Computed values

We ran AM05 on Pt2Ni3 in Pm and found that its density of states within about 0.4 eV of the Fermi energy is 1.536 states/eV per atom, its spin polarization ratio near the Fermi energy is -50.24 % and its maximum spin magnetic moment on a single atom is 0.770 μ_B.

When V₃Co₇ in No. 12 is calculated with DFT-LDA, the density of states within about 0.2 eV of the Fermi energy is 0.996 states/eV per atom.

When Fe substituting for Mo (next to 6 S) in WMo3S6Te2 in P-6m2 (1 in 9) is calculated with HISS (remark: doubtful: the moment doesn't fit the electron count, so bands are partly filled on this k-mesh), the calculated energy separation between the highest filled and lowest empty states is 0.000 eV, the cell spin magnetic moment is 1.778 μ_B and the maximum spin magnetic moment on a single atom is 3.782 μ_B.

We ran DFT-LDA on a sheet of ZrMoTe₄ in No. 8 (1 monolayer) (remark: doubtful: the average over energy may be far from the value at the Fermi level itself, and can even change the other way) and found that its density of states within about 0.2 eV of the Fermi energy is 0.797 states/eV per atom.

We ran DFT (PBEsol) on a Zr₅Rh₄Cu(110) slab in No. 123 (thickness t = 7.0 Å) and found that its specific surface energy is 1.7 J m⁻².

We ran r2SCAN meta-GGA on Zn_Cu in TiAgCu₄ in No. 216 (1 out of 16) and found that its a is 6.823 Å, its avg. dopant–NN distance (6 neighbors) is 2.417 Å and its change in cell volume per atom is 0.585 %.

When hcp Ag in No. 194 is calculated with HSE03, the density of states within about 0.4 eV of the Fermi energy is 0.246 states/eV per atom.

We ran r2SCAN meta-GGA on the (010) surface of UTi2O6 in C2/m (7.5 Å film) and found that its E_vac − E_CBM is 3.5 eV.

We ran PET-MAD-S 1.6 (machine-learned potential) on an In₂SnMoO₈(010) slab in No. 65 (thickness t = 10.4 Å) and found that its specific surface energy is 0.4 J m⁻².

When neutral Bᵢ in Rh₃PtTe₈ in No. 12 (36-atom simulation cell, with respect to the elemental phases) is calculated with PET-OMat-S (machine-learned potential), the defect formation enthalpy ΔHf is 1.7 eV.

When the (010) surface of Mn2Fe2Co in Fmmm (3.9 Å film) is calculated with PET-OMat-S (machine-learned potential), the specific surface energy is 2.4 J m⁻².

When neutral V_Ir (site 3 of 4) in Sr₃YIr₈ in No. 8 (36-atom host supercell) is calculated with DFT (PBEsol), the density of states within about 0.4 eV of the Fermi energy is 0.812 states/eV per atom.

We ran DFT-LDA on a sheet of Cu₂ZrS₃ and found that its E_vac − E_CBM is 5.0 eV.

We ran DFT (PBEsol) on MgHgZn₂SeS₃ in No. 8 and found that its formation energy from the elements is -0.8 eV/atom.

When a PbClI(100) slab in No. 129 (thickness t = 14.2 Å) is calculated with r²SCAN+rVV10, the E_vac − E_VBM is 6.6 eV.

We ran DFT (PBEsol) on La2AgCu in P4/mmm and found that its lowest zone-center optical phonon frequency (negative if imaginary) is 68.83 1/cm.

When WC-type NbN is calculated with r2SCAN meta-GGA, the a is 2.953 Å, the lattice parameter c is 2.876 Å, the ρ is 8.175 g/cm³, the mean nearest-neighbour distance is 2.230 Å and the mean nearest-neighbour (NN) distance of nitrogen for a coordination number of 6 is 2.230 Å. In experiments on it, a = 2.95, c = 2.772 Å (WC type, N-deficient, NbN0.80-NbN0.90). In experiments on NbN (B1 (NaCl), Fm-3m), the density is 8.43 g/cm³.

We ran r2SCAN meta-GGA on a CoPd₂(001) slab in No. 71 (thickness t = 8.1 Å) and found that its specific surface energy is 1.7 J m⁻².

When a Ta₅Au(100) slab in No. 65 (thickness t = 3.4 Å) is calculated with DFT (PBEsol), the specific surface energy is 2.7 J m⁻².

When a Mg₈In₃(110) slab in No. 12 (thickness t = 8.1 Å) is calculated with r2SCAN meta-GGA, the specific surface energy is 0.8 J m⁻².

When a Ca₂Ag(110) slab in No. 62 (thickness t = 7.1 Å) is calculated with MVS, the E_vac − EF is 2.9 eV.

We ran r2SCAN meta-GGA on Sb_Se (next to 4 Mg) in Mg₃Zn₄S₅Se₂ in No. 160 (1 out of 6) and found that its cell spin magnetic moment is 1 μ_B and its maximum spin magnetic moment on a single atom is 0.348 μ_B.

We ran MS-B86bl on a Sc₃Se₂S(001) slab in No. 71 (thickness t = 17.1 Å) (remark: doubtful: it includes the strain energy of another functional's geometry) and found that its specific surface energy is 0.6 J m⁻².

We ran r²SCAN+rVV10 on a MgLaIrSi₂(100) slab in No. 119 (thickness t = 8.2 Å) and found that its density of states within about 0.2 eV of the Fermi energy is 0.620 states/eV per atom.